Calculated properties

crystal & case & method & remark & result \\
\hline
slab model of the tetragonal HfO$_{2}$ (100) surface (P42/nmc, free-standing, 8 cation layers) & indexed with a = 3.6 Å, b = 3.6 Å, c = 5.2 Å, 3 × (O → NH) per 37 Å² on each surface & r2SCAN+rVV10 & the same calculation in HSE06 missed its lab check; it may have no barrier to the lower form; sensitive to the arrangement of H; only metastable; the k-mesh can miss a band edge & mean bulk-based ionization potential (IP) of the top and bottom surfaces 5.44 eV \\
substrate-free Hf$_{0.5}$Zr$_{0.5}$O$_{2}$ film with a thickness of 8 cation layers, cut parallel to the (010) plane of the polar Pca21 crystal & polarization along c, alternating Hf and Zr planes, 2 O per 27 Å² cell on each surface replaced by 2 F each & one-shot HSE06 on r2SCAN+rVV10 orbitals and geometries & this method missed its lab check; the k-mesh can miss a band edge & mean bulk-based ionization potential (IP) of the top and bottom surfaces 8.56 eV \\
free-standing ($\bar{1}$11) slab of monoclinic (P21/c) ZrO$_{2}$ with 6 cation layers & bare, doped with 2 N for O and 1 O vacancy per 44 Å² cell, dopants in the middle layers & r2SCAN+rVV10 & not checked against measurements; the k-mesh can miss a band edge & ionization energy (IE) on the side with the higher vacuum energy 6.87 eV; ionisation potential referenced to the lower of the two faces' vacuum levels 6.64 eV; electron affinity referenced to the higher of the slab's two vacuum levels 3.74 eV; electron affinity of the surface with the lower vacuum level 3.50 eV; computed band gap (counting any surface states) 3.14 eV \\